{"compound": "DyHO2", "space_group": "P21/m", "method": "PBEsol", "average of the 7 shortest interatomic distances from the Dy site [Å]": 2.326}